Computed values

ordered Zr0.5Ti0.5B (Pmn21) by DFT (r2SCAN) → heat of formation -0.77 eV/atom
Pb2Fe5O9 (C2/m) by r2SCAN+U → heat of formation -1.52 eV/atom
BaZnSb2 (Imm2) by DFT (r2SCAN) → heat of formation -0.76 eV/atom
Cs2Mg3SiAs4 (C222) by DFT (r2SCAN) → heat of formation -0.72 eV/atom
RuVO5 (C2/c) by r2SCAN+U → heat of formation -1.69 eV/atom
NaBH4 (Ama2) by DFT (PBE) → heat of formation -0.31 eV/atom; vs observed: NaBH4 (I, Fm-3m): formation enthalpy = -183.3 kJ/mol
ordered TbOBr0.25Cl0.75 (P4mm) by DFT (PBE) → heat of formation -3.04 eV/atom
CaCu5-type GdFe5 (P6/mmm) by DFT (r2SCAN) → heat of formation 0.00 eV/atom
SrLuO(PO4) (C2/c) by r2SCAN+rVV10 → heat of formation -3.26 eV/atom
LaCoOsB2 (I-4m2) by DFT (r2SCAN) → heat of formation -0.46 eV/atom
Ba4Bi3F17 (R-3) by PBE0 → heat of formation -3.29 eV/atom
CeY2O5 (Cm) by DFT (r2SCAN) → heat of formation -3.74 eV/atom
AgHg2Br5 (Cm) by r2SCAN+rVV10 → heat of formation -0.48 eV/atom
BaCu2ThTe4 (C2/m) by HSEsol → heat of formation -1.09 eV/atom
Fe2Hf3Ta2O13 (C2/m) by DFT (PBE) → heat of formation -2.67 eV/atom
CsPtSn4 (I4/mcm) by DFT (r2SCAN) → heat of formation -0.31 eV/atom
ZrNiGa2 (Cmcm) by DFT (r2SCAN) → heat of formation -0.64 eV/atom
FeVO4 (P2/c) by DFT (PBE) → heat of formation -1.79 eV/atom; vs observed: FeVO4 (P-1): formation enthalpy = -277.72 kcal/mol (298 K)
FeCuAl2 (I4/mmm) by DFT (r2SCAN) → heat of formation -0.20 eV/atom
SrSnN2 (I-42d) by DFT (PBE) → heat of formation -0.31 eV/atom
Ag2BaGaTe4 (I-42m) by DFT (r2SCAN) → heat of formation -0.69 eV/atom
CuAuTe2 (Pmm2) by DFT (r2SCAN) → heat of formation 0.01 eV/atom
Ba2BeP2 (Pnma) by r2SCAN+rVV10 → heat of formation -1.07 eV/atom
Mg2SnS4 (I-4) by DFT (r2SCAN) → heat of formation -1.10 eV/atom